DFT results

Formula; Space group; System; Functional; Remark; Specific surface energy [J m-2]
KAg2Si2; I4/mmm; (101) surface; GGA-PBE; -; 0.4
BaPdP; P2₁/c; (110)-oriented surface; r²SCAN; -; 0.7
zinc-blende GaSb; F-43m; (100) surface; r²SCAN+rVV10; -; 0.9
LaRhSb; Pnma; (010) surface; r²SCAN+rVV10; -; 1.2
ThTl3; Pm-3m; (100) surface; r²SCAN; -; 0.8
LiPtAl₂; Fm3̄m; (110)-oriented surface; r²SCAN+rVV10; -; 1.5
CrIr; Pmma; (011)-oriented surface, non-spin-polarized; r²SCAN; -; 3.0
Ac₃Mg₃Ni₂Ag; P6̄2m; (112̄1)-oriented surface, non-spin-polarized; r²SCAN; -; 0.8
RuAsTe; P2₁/c; (100)-oriented surface; r²SCAN+rVV10; -; 1.1
TlScS₂; P6₃/mmc; (0001)-oriented surface, alternate slab termination; r²SCAN+rVV10; may be polar; 0.9
La₂RuPdGe₂; Pmmn; (001)-oriented surface; r²SCAN+rVV10; -; 0.8
Y₂Co; I4/mcm; (211)-oriented surface, non-spin-polarized; GGA-PBE; -; 0.7
LiLa₂Rh₃; R3̄m; (101̄1)-oriented surface; r²SCAN; -; 1.0
BaNiSn3; I4mm; (112) surface, no spin; r²SCAN; -; 0.6
LiRhBi; Pnma; (100)-oriented surface; r²SCAN+rVV10; -; 0.6
ε-Zn(OH)₂; -; (010)-oriented surface; r²SCAN+rVV10; -; 0.8
BaTm₂NiO₅; P4/mbm; (111)-oriented surface, non-spin-polarized; r²SCAN; may be polar; 1.6
KBiTe2; R-3m; (10-14) surface; r²SCAN; -; 0.2
Hf₅Ir₂Pt₉; C2/m; (001)-oriented surface; r²SCAN; -; 1.6
SnS₂; Fd3̄m; (311)-oriented surface; r²SCAN+rVV10; -; 0.6
Ce₂BiN₂; I4/mmm; (101)-oriented surface; r²SCAN+rVV10; -; 1.0
LaAlGe; I4₁md; (110)-oriented surface; GGA-PBE; -; 0.9
AcThN₂; R3̄m; (0001)-oriented surface; r²SCAN; -; 1.1
orthorhombic MoGe₂; -; (100)-oriented surface; r²SCAN; -; 1.9